Simulation summary

crystal & symmetry & case & method & remark & result \\
\hline
VSn3S8 & P-3m1 & freestanding sheet, 2 ML & LDA & doubtful: the cells may differ in a second way, such as a distortion that only some of them made, so their differences needn't come from the stated change & work function Φ 6.23 eV \\
beta-TaNO & P21/c & Ge substituting for N, 1 in 8 & PET-OMat-S+D3(BJ) (machine-learned potential) & - & substitution energy 7.13 eV \\
corundum-type In2O3 & R-3c & Ge_In defect, 1 in every 12 substituted & PBE+D3(BJ) & doubtful: it includes the strain energy of another functional's geometry & substitution energy 0.84 eV \\
ZrTiCoSi2 & I-4m2 & - & PBEsol & - & average DOS within approximately ±0.4 eV of the Fermi level 0.859 states/eV per atom; spin polarization near the Fermi level 19.81 %; maximum local spin moment 0.604 μ_B \\